* orthorhombic hafnium pentatelluride (#63): optB86b-vdW magnetic moment per atom 0.0 μ_B/atom
* tetragonal argentic oxide (#131): r²SCAN magnetic moment per atom 0.0 μ_B/atom
* Co3Al2Ge2 (Immm): r²SCAN magnetic moment per atom 0.2 μ_B/atom
* β-potassium tetrafluoroargentate(II): r²SCAN (remark: the magnetic order is undecided) magnetic moment per atom 0.1 μ_B/atom
* rhombohedral BaMnF6 (#166): r2SCAN+U (remark: the magnetic order is undecided) magnetic moment per atom 0.4 μ_B/atom
* hexagonal CoOs3 (#187): r²SCAN magnetic moment per atom 0.4 μ_B/atom
* tetragonal Ag2CuAsSe4 (#121): r²SCAN magnetic moment per atom 0.0 μ_B/atom
* orthorhombic Ti3Al5 (#47): r²SCAN magnetic moment per atom 0.0 μ_B/atom